Computed values

Crystal & Symmetry & System & Theory & Remark & Result \\
\hline
TiSbSe$_{4}$ & C2/m & two-dimensional crystal, 3 layers & r2SCAN+D3(BJ) & doubtful & work function 5.7 eV \\
Cs4RuO4 & I4/m & (100) surface, 4.3 Å film & GGA-PBEsol & not the ground state & electron affinity χ 1.3 eV \\
HgTl & Pm-3m & - & HSE & - & average DOS within approximately ±0.2 eV of the Fermi level 0.467 states/eV per atom; average v$_{F}$ 12.46 10⁵ m/s \\
PbCd$_{7}$S$_{8}$ & Amm2 & V$_\text{Cd}^{×}$ center (site 2 of 4), 32-atom cell, from the pure elements & r2SCAN+rVV10 & doubtful: it includes the strain energy of another functional's geometry & ΔE$_{f}$ 3.1 eV \\
(100)-oriented Pb$_{2}$HgS$_{3}$ surface & C2/m & 18.0 Å film & SCAN+rVV10 & - & valence band maximum below the vacuum level 4.7 eV \\
Na2LiRhH6 & P-3m1 & Ca substituting for Na, 1 in 6 & DD-r2SCANH & - & theoretical energy of the lowest unoccupied state relative to the highest occupied state 0.000 eV \\
HfSSe & C2/m & two-dimensional crystal, 5 layers & mTASK & - & electron affinity χ 4.6 eV \\
RbInMo2O8 & P-3m1 & F substituting for O (1-fold site), 1 in 24 & r²SCAN & - & length of lattice vector a 5.846 Å; c-axis length 7.625 Å; average distance from the dopant site to its nearest neighbor 1.924 Å; change in average atomic volume 0.471 % \\
Mg$_{2}$Au$_{4}$AgZn & P4/mmm & - & HSE12s & - & average DOS within approximately ±0.4 eV of the Fermi level 0.237 states/eV per atom \\
TiNbCo$_{8}$Cu$_{2}$ & Cm & - & r²SCAN & doubtful & length of lattice vector a 8.117 Å; length of lattice vector b 4.692 Å; c-axis length 8.154 Å \\
NbAsO5 & P4/n & (100) surface, 6.6 Å film & GGA-PBEsol & - & γ$_{surf}$ 0.9 J m⁻² \\
La$_{5}$Sb$_{3}$Br & P6$_{3}$/mcm & V$_\text{Sb}^{×}$ center, 36-atom cell & r²SCAN & - & average DOS within approximately ±0.4 eV of the Fermi level 0.814 states/eV per atom \\
Cs$_{4}$AuCuAs$_{2}$ & C2/m & Cu$_\text{Au}^{×}$ center, 32-atom cell & CAM-B3LYP & - & theoretical largest E$_{g}$ near the Fermi energy 4.225 eV; theoretical energy of the lowest unoccupied state relative to the highest occupied state 4.225 eV \\
Sr2Zn3O5 & - & (010) film, about 8 Å thick (on the ordered crystal's own axes), with Hg for the outermost Zn & vdW-DF-cx & - & electron affinity χ 3.3 eV \\
(101)-oriented HfCuGe$_{2}$ surface & P4/nmm & 10.4 Å film & HSE & - & work function 4.9 eV \\
Fe3CoB4 & Cm & - & RPA@PBEsol & doubtful: it includes the strain energy of another functional's geometry & E$_{f}$ -0.2 eV per atom \\
Zr5Te6 & P-3m1 & Ru substituting for Zr (site 1 of 4), 1 in 15 & HSE & - & average DOS within approximately ±0.4 eV of the Fermi level 0.489 states/eV per atom \\
CoPtPdNi & I$\bar{4}$m2 & - & v2-sregTM & - & average DOS within approximately ±0.4 eV of the Fermi level 1.059 states/eV per atom; spin polarisation in the vicinity of the Fermi level -53.54 %; maximum atom-resolved spin moment 1.959 μB \\
(010)-oriented FePdSb$_{4}$ surface & P2$_{1}$/c & 12.7 Å film & WC & doubtful: the cells may differ in a second way, such as a distortion that only some of them made, so their differences needn't come from the stated change & work function 4.2 eV \\
KInP & C2/m & neutral P vacancy, 36-atom cell, from the pure elements & SevenNet-l3i5 (machine-learned potential) & - & ΔE$_{f}$ 1.1 eV \\
epsilon-InSe & P$\bar{6}$m2 & Bi$_\text{Se}$ center (site 1 of 2), 1 in 16 & PET-OMat-S+D3(BJ) (machine-learned potential) & - & substitution energy E$_{sub}$ 1.9 eV \\
Cu3Au-type Pt$_{3}$Sn & - & Ru$_\text{Sn}$ center, 1 in 8 & HISS & - & average DOS within approximately ±0.4 eV of the Fermi level 0.254 states/eV per atom; spin polarisation in the vicinity of the Fermi level -36.36 %; maximum atom-resolved spin moment 3.289 μB \\
YbPd2Pt & P4/mmm & - & r²SCAN & - & K$_{0}$ 146 GPa \\
In$_{7}$AsSb$_{6}$ & I$\bar{4}$m2 & V$_\text{In}^{×}$ center (site 2 of 4), 28-atom cell, from the pure elements & GGA-PBEsol & - & ΔE$_{f}$ 2.3 eV \\